Computed values

Task: estimate the r2SCAN+rVV10 on rescaled rev-vdW-DF2 geometries result for a single Pd-for-Ti substitution 1.0 Å deep in the Si-terminated C49-TiSi2(021) slab (a < c < b setting) (remark: the same calculation in rev-vdW-DF2 missed its lab check on pure metals; the real surface would probably be partly covered by its own adatoms).
Answer: substitution energy of Pd for Ti relative to bulk Pd and bulk Ti 1.26 eV and E_segr from a like site at 4.5 Å depth to this site (negative if exothermic) -1.41 eV

Q: What does rev-vdW-DF2 give for Pd in place of one Si atom 4.5 Å below the Si-terminated CoSi2(111) surface (remark: this method missed its lab check on pure metals; the thin clean slab is slightly more stable with its upper planes slid)?
A: The substitution energy of Pd for Si relative to bulk Pd and bulk Si is 0.76 eV and the E_segr from a like site at 6.1 Å depth to this site (negative if exothermic) is -0.01 eV.

Q: What does r2SCAN+rVV10 on rescaled rev-vdW-DF2 geometries give for H substituting for one Ru atom 0.8 Å beneath the stepped Ru(10-15) surface (H displaced to one side of the vacant site, energy includes forming the vacancy) (remark: the same calculation in rev-vdW-DF2 missed its lab check on pure metals; metastable, as the impurity lies lower away from the site)?
A: The substitutional energy of H in place of Ru (H from ½ H2 gas, Ru to bulk Ru) is 1.05 eV and the E_segr from a like site at 3.9 Å depth to this site (negative if exothermic) is -1.48 eV.

Task: estimate the r2SCAN+rVV10 on rescaled rev-vdW-DF2 geometries result for a single antimony solute atom on a substitutional site 0.7 Å below the (111) surface of molybdenum (Sb shifts off the site during geometry optimization) (remark: the same calculation in rev-vdW-DF2 missed its lab check on pure metals).
Answer: formation energy of substitutional Sb at the Mo site relative to SbH3(g) − 3/2 H2(g) and Mo(s) -2.22 eV and E_segr from a like site at 5.2 Å depth to this site (negative if exothermic) -1.90 eV

Task: estimate the RPBE on r2SCAN geometries result for Y-for-Ru substitution in amorphous Ru70Ta30 (site-averaged) (remark: not checked against measurements; a learned potential made the glass).
Answer: ΔE_sub, reference: bulk Y, bulk Ru 0.81 eV

Q: What does BEEF-vdW on rescaled rev-vdW-DF2 geometries give for Sc in place of one Rh atom 0.5 Å below the Si-terminated MnP-type RhSi(011) surface (axes b < a < c, Sc relaxes off the site) (remark: the same calculation in rev-vdW-DF2 missed its lab check on pure metals)?
A: The substitution energy of Sc for Rh relative to bulk Sc and bulk Rh is 0.46 eV and the E_segr from a like site at 3.3 Å depth to this site (negative if exothermic) is -0.41 eV.

Q: What does BEEF-vdW on rescaled rev-vdW-DF2 geometries give for substitutional Pd on one Si site 2.5 Å below the Si-terminated (112) surface of tetragonal WSi2 (remark: the same calculation in rev-vdW-DF2 missed its lab check on pure metals)?
A: The substitution energy of Pd for Si relative to bulk Pd and bulk Si is 1.72 eV and the E_segr from a like site at 4.4 Å depth to this site (negative if exothermic) is -0.38 eV.

Task: estimate the rev-vdW-DF2 result for a single zirconium solute atom on a substitutional site 4.7 Å below the (111) surface of aluminum (remark: this method missed its lab check on pure metals).
Answer: substitution energy of Zr for Al relative to bulk Zr and bulk Al -1.39 eV

Task: estimate the r2SCAN+rVV10 on rescaled rev-vdW-DF2 geometries result for H substituting for one Si atom in the top layer of Si/Ti-terminated Ti5Si3(0001) (H displaced to one side of the vacant site, energy includes forming the vacancy) (remark: the same calculation in rev-vdW-DF2 missed its lab check on pure metals; the slab may have a lower magnetic state; not fully relaxed; metastable, as the impurity lies lower away from the site).
Answer: substitutional energy of H in place of Si (H from ½ H2 gas, Si to bulk Si) 1.49 eV and E_segr from a like site at 5.1 Å depth to this site (negative if exothermic) -1.63 eV

Q: What does r2SCAN+rVV10 on rescaled rev-vdW-DF2 geometries give for Ir_Si in NiSi(010) (Ni/Si-terminated, site depth 1.6 Å) (unit cell with b < a < c) (remark: the same calculation in rev-vdW-DF2 missed its lab check on pure metals; a host atom moved far off its site; metastable, as a structure with a displaced host atom lies lower)?
A: The substitution energy of Ir for Si relative to bulk Ir and bulk Si is 0.86 eV and the E_segr from a like site at 5.0 Å depth to this site (negative if exothermic) is -1.61 eV.

Q: What does r2SCAN+rVV10 on rescaled rev-vdW-DF2 geometries give for Hf in place of one Zr atom 1.1 Å below the Si-terminated ZrSi2(021) surface (axes c < a < b) (remark: the same calculation in rev-vdW-DF2 missed its lab check on pure metals)?
A: The substitution energy of Hf for Zr relative to bulk Hf and bulk Zr is 0.27 eV and the E_segr from a like site at 4.6 Å depth to this site (negative if exothermic) is 0.00 eV.

Task: estimate the r²SCAN result for Re-for-Ta substitution in amorphous Ta50C25N25 (site-averaged) (remark: not checked against measurements; a learned potential made the glass).
Answer: ΔE_sub, reference: bulk Re, bulk Ta 1.56 eV

Task: estimate the RPBE on rescaled rev-vdW-DF2 geometries result for substitutional Ga at the Ni site 1.4 Å below the Al-terminated NiAl(100) surface (remark: the same calculation in rev-vdW-DF2 missed its lab check on pure metals; the clean slab may be magnetic; run without spin, though it may be magnetic; metastable, as the impurity lies over 1 eV lower away from the site).
Answer: formation energy of substitutional Ga on the Ni site relative to GaH3(g) − 3/2 H2(g) and ferromagnetic Ni(s) 0.60 eV

Task: estimate the PBEsol on r2SCAN geometries result for Bi-for-Ta substitution in amorphous Ta4N (site-averaged) (remark: not checked against measurements; a learned potential made the glass).
Answer: ΔE_sub, reference: bulk Bi, bulk Ta 2.01 eV

Q: What does PBEsol on r2SCAN geometries give for Si-for-Nb substitution in amorphous NbN (site-averaged) (remark: not checked against measurements; a learned potential made the glass)?
A: The ΔE_sub, reference: bulk Si, bulk Nb is 1.96 eV.

Q: What does r2SCAN+rVV10 on rescaled rev-vdW-DF2 geometries give for Cu substituting for one Ti atom 4.2 Å below the (100) surface of TiN (remark: the same calculation in rev-vdW-DF2 missed its lab check on pure metals)?
A: The substitution energy of Cu for Ti relative to bulk Cu and bulk Ti is 4.61 eV.

Task: estimate the r2SCAN+rVV10 on rescaled rev-vdW-DF2 geometries result for Sb substituting for one Si atom 2.7 Å below the Si-terminated (10-11) surface of MoSi2 in its hexagonal form (remark: the same calculation in rev-vdW-DF2 missed its lab check on pure metals).
Answer: formation energy of substitutional Sb at the Si site relative to SbH3(g) − 3/2 H2(g) and Si(s) 0.60 eV and E_segr from a like site at 4.5 Å depth to this site (negative if exothermic) -0.24 eV

Task: estimate the PBEsol on r2SCAN geometries result for K-for-W substitution in amorphous W64B20N16 (site-averaged) (remark: not checked against measurements; a learned potential made the glass).
Answer: ΔE_sub, reference: bulk K, bulk W 4.92 eV

Task: estimate the BEEF-vdW on rescaled rev-vdW-DF2 geometries result for indium replacing one tantalum atom 0.9 Å below the nitrogen-terminated (10-11) face of ε-phase TaN (In shifts off the site during geometry optimization) (remark: the same calculation in rev-vdW-DF2 missed its lab check on pure metals; a host atom moved far off its site).
Answer: formation energy of substitutional In at the Ta site relative to InH3(g) − 3/2 H2(g) and Ta(s) -0.26 eV and E_segr from a like site at 3.3 Å depth to this site (negative if exothermic) -2.62 eV

Q: What does RPBE on rescaled rev-vdW-DF2 geometries give for Zr in place of one Si atom 2.1 Å below the Sc-terminated ScSi(010) surface (axes c < a < b, Zr relaxes off the site) (remark: the same calculation in rev-vdW-DF2 missed its lab check on pure metals; a host atom moved far off its site)?
A: The substitution energy of Zr for Si relative to bulk Zr and bulk Si is 2.87 eV.

Task: estimate the r²SCAN result for In-for-Ni substitution in amorphous Ni60Nb40 (site-averaged) (remark: not checked against measurements; a learned potential made the glass; only 2 sites gave a value).
Answer: ΔE_sub, reference: bulk In, bulk Ni 1.14 eV

Task: estimate the BEEF-vdW on rescaled rev-vdW-DF2 geometries result for a single silver solute atom on a substitutional site 4.5 Å below the (0001) surface of titanium (remark: the same calculation in rev-vdW-DF2 missed its lab check on pure metals; magnetic, but relaxed without spin).
Answer: substitution energy of Ag for Ti relative to bulk Ag and bulk Ti 0.33 eV

Task: estimate the RPBE on rescaled rev-vdW-DF2 geometries result for the P_Si defect 3.4 Å beneath the Si/Ti-terminated (210) surface of TiSi (in the b < c < a setting) (remark: the same calculation in rev-vdW-DF2 missed its lab check on pure metals).
Answer: formation energy of substitutional P at the Si site relative to PH3(g) − 3/2 H2(g) and Si(s) -0.36 eV and E_segr from a like site at 5.0 Å depth to this site (negative if exothermic) -0.07 eV

Q: What does r2SCAN+rVV10 on rescaled rev-vdW-DF2 geometries give for H substituting for one Ru atom at a depth of 0.2 Å in Ru/Si-terminated RuSi(110) (CsCl structure) (H displaced to one side of the vacant site, energy includes forming the vacancy) (remark: the same calculation in rev-vdW-DF2 missed its lab check on pure metals)?
A: The substitutional energy of H in place of Ru (H from ½ H2 gas, Ru to bulk Ru) is 1.33 eV and the E_segr from a like site at 4.2 Å depth to this site (negative if exothermic) is -1.68 eV.